{"formula": "MgAgSb (magnesium silver antimonide)", "sg": "F4̄3m", "xc": "r2SCAN", "density [g/cc]": 5.72, "E_compound − E_competing phases [meV per atom]": 36, "crystal binding energy relative to isolated atoms [eV atom⁻¹]": 2.62}
{"formula": "SbSiTe₃", "sg": "R3̄", "xc": "r2SCAN+rVV10", "density [g/cc]": 5.46, "E_compound − E_competing phases [meV per atom]": -25, "crystal binding energy relative to isolated atoms [eV atom⁻¹]": 3.16}
{"formula": "Sc4As3", "sg": "I-43d", "xc": "r2SCAN", "density [g/cc]": 4.91, "E_compound − E_competing phases [meV per atom]": 46, "crystal binding energy relative to isolated atoms [eV atom⁻¹]": 4.89, "density of states at the Fermi energy [per eV per atom]": 0.64}
{"formula": "IrSi₃As₃", "sg": "Cmc2₁", "xc": "r2SCAN", "density [g/cc]": 6.35, "E_compound − E_competing phases [meV per atom]": 29, "crystal binding energy relative to isolated atoms [eV atom⁻¹]": 4.57}
{"formula": "RbAu5", "sg": "P6/mmm", "xc": "r2SCAN", "density [g/cc]": 13.48, "E_compound − E_competing phases [meV per atom]": -43, "crystal binding energy relative to isolated atoms [eV atom⁻¹]": 3.19, "density of states at the Fermi energy [per eV per atom]": 0.22}
{"formula": "HfTa₂Nb₃Ga₂", "sg": "Pmm2", "xc": "r2SCAN", "density [g/cc]": 11.30, "E_compound − E_competing phases [meV per atom]": 145, "crystal binding energy relative to isolated atoms [eV atom⁻¹]": 6.07, "density of states at the Fermi energy [per eV per atom]": 1.20}
{"formula": "PbP", "sg": "I4mm", "xc": "r2SCAN", "density [g/cc]": 7.86, "E_compound − E_competing phases [meV per atom]": 169, "density of states at the Fermi energy [per eV per atom]": 0.29}
{"formula": "CuBe₆", "sg": "R3̄", "xc": "r2SCAN", "density [g/cc]": 3.30, "E_compound − E_competing phases [meV per atom]": 67, "crystal binding energy relative to isolated atoms [eV atom⁻¹]": 3.81, "density of states at the Fermi energy [per eV per atom]": 0.11}
{"formula": "InAl2F7", "sg": "Pmc21", "xc": "r2SCAN", "density [g/cc]": 4.01, "E_compound − E_competing phases [meV per atom]": 11, "crystal binding energy relative to isolated atoms [eV atom⁻¹]": 5.02}
{"formula": "HfGeCl₆", "sg": "R3", "xc": "r2SCAN", "density [g/cc]": 3.36, "E_compound − E_competing phases [meV per atom]": 3, "crystal binding energy relative to isolated atoms [eV atom⁻¹]": 3.91}
{"formula": "CdAsP", "sg": "Pna2₁", "xc": "r2SCAN+rVV10", "density [g/cc]": 4.85, "E_compound − E_competing phases [meV per atom]": 34, "crystal binding energy relative to isolated atoms [eV atom⁻¹]": 2.77}
{"formula": "ordered Ba₁.₇₅Sr₀.₂₅BiAlO₆", "sg": "P4̄3m", "xc": "r2SCAN", "density [g/cc]": 7.41, "E_compound − E_competing phases [meV per atom]": 43, "crystal binding energy relative to isolated atoms [eV atom⁻¹]": 5.14}
{"formula": "BaB4O7", "sg": "R32", "xc": "r2SCAN", "density [g/cc]": 3.49, "E_compound − E_competing phases [meV per atom]": 110, "crystal binding energy relative to isolated atoms [eV atom⁻¹]": 6.59, "measured": "BaB4O7 (monoclinic, P21/c): density = 3.57 g/cm³ (single crystal)"}
{"formula": "Zn₄NiO₅", "sg": "P1", "xc": "r2SCAN+U", "density [g/cc]": 5.64, "E_compound − E_competing phases [meV per atom]": 81}
{"formula": "CsHgAlTe₃", "sg": "P2₁/c", "xc": "r2SCAN", "density [g/cc]": 4.93, "crystal binding energy relative to isolated atoms [eV atom⁻¹]": 2.63}
{"formula": "Cs₄HgGa₂SiTe₈", "sg": "Cc", "xc": "r2SCAN", "density [g/cc]": 4.85, "E_compound − E_competing phases [meV per atom]": 16, "crystal binding energy relative to isolated atoms [eV atom⁻¹]": 2.77}
{"formula": "delafossite CuInO2", "sg": "R-3m", "xc": "r2SCAN+rVV10", "density [g/cc]": 6.45, "E_compound − E_competing phases [meV per atom]": 35, "crystal binding energy relative to isolated atoms [eV atom⁻¹]": 4.48}
{"formula": "LiCuPo", "sg": "F-43m", "xc": "r2SCAN", "density [g/cc]": 7.44, "E_compound − E_competing phases [meV per atom]": 77, "crystal binding energy relative to isolated atoms [eV atom⁻¹]": 2.98}
{"formula": "CuAg2Ge2Si3P6", "sg": "I-42m", "xc": "r2SCAN", "density [g/cc]": 4.47, "E_compound − E_competing phases [meV per atom]": 37, "crystal binding energy relative to isolated atoms [eV atom⁻¹]": 3.84}
{"formula": "AcCdIn", "sg": "P6₃mc", "xc": "r2SCAN+rVV10", "density [g/cc]": 8.37, "E_compound − E_competing phases [meV per atom]": -41, "crystal binding energy relative to isolated atoms [eV atom⁻¹]": 3.17, "density of states at the Fermi energy [per eV per atom]": 0.11}
{"formula": "Ba₂BiTe", "sg": "C2/m", "xc": "r2SCAN+rVV10", "density [g/cc]": 5.73, "E_compound − E_competing phases [meV per atom]": 154, "crystal binding energy relative to isolated atoms [eV atom⁻¹]": 3.83}
{"formula": "YSc₂Al₉", "sg": "Cmmm", "xc": "r2SCAN", "density [g/cc]": 3.29, "E_compound − E_competing phases [meV per atom]": 18, "crystal binding energy relative to isolated atoms [eV atom⁻¹]": 4.17, "density of states at the Fermi energy [per eV per atom]": 0.29}
{"formula": "MgSn₂WO₆", "sg": "R3", "xc": "r2SCAN", "density [g/cc]": 5.46, "E_compound − E_competing phases [meV per atom]": 74, "crystal binding energy relative to isolated atoms [eV atom⁻¹]": 5.40}
{"formula": "HfPdAu", "sg": "I4mm", "xc": "r2SCAN", "density [g/cc]": 15.21, "E_compound − E_competing phases [meV per atom]": -33, "crystal binding energy relative to isolated atoms [eV atom⁻¹]": 5.44, "density of states at the Fermi energy [per eV per atom]": 0.33}
{"formula": "KGaTe2", "sg": "C2/c", "xc": "r2SCAN+rVV10", "density [g/cc]": 4.31, "E_compound − E_competing phases [meV per atom]": 15, "crystal binding energy relative to isolated atoms [eV atom⁻¹]": 3.06}
{"formula": "Cu₃Ga₅Al₃", "sg": "I4mm", "xc": "r2SCAN", "density [g/cc]": 6.13, "E_compound − E_competing phases [meV per atom]": 99, "crystal binding energy relative to isolated atoms [eV atom⁻¹]": 3.37, "density of states at the Fermi energy [per eV per atom]": 0.28}
{"formula": "HfNbC", "sg": "Pmn2₁", "xc": "r2SCAN", "density [g/cc]": 10.35, "E_compound − E_competing phases [meV per atom]": 102, "crystal binding energy relative to isolated atoms [eV atom⁻¹]": 7.44, "density of states at the Fermi energy [per eV per atom]": 0.35}
{"formula": "Er₃MgHg₄", "sg": "Im3̄m", "xc": "LDA", "density [g/cc]": 12.44, "density of states at the Fermi energy [per eV per atom]": 0.36}
{"formula": "LiNi3", "sg": "Imm2", "xc": "r2SCAN", "density [g/cc]": 7.21, "E_compound − E_competing phases [meV per atom]": 13, "crystal binding energy relative to isolated atoms [eV atom⁻¹]": 3.87, "density of states at the Fermi energy [per eV per atom]": 0.65}
{"formula": "L10 NiPd", "sg": "P4/mmm", "xc": "r2SCAN", "density [g/cc]": 10.62, "E_compound − E_competing phases [meV per atom]": 51, "crystal binding energy relative to isolated atoms [eV atom⁻¹]": 4.33, "density of states at the Fermi energy [per eV per atom]": 1.29}
{"formula": "Y₄Cr₂NbSbO₁₄", "sg": "C2/m", "xc": "r2SCAN+U", "density [g/cc]": 5.64, "E_compound − E_competing phases [meV per atom]": 34}
{"formula": "Ba₄Pt₅Cd", "sg": "C2/m", "xc": "r2SCAN", "density [g/cc]": 10.36, "E_compound − E_competing phases [meV per atom]": 44, "crystal binding energy relative to isolated atoms [eV atom⁻¹]": 4.55, "density of states at the Fermi energy [per eV per atom]": 0.21}